Simulation summary

Compound	Symmetry	Functional	Bulk modulus [GPa]
NaGdSi$_{2}$N$_{4}$	I$\bar{4}$, No. 82	r2SCAN	153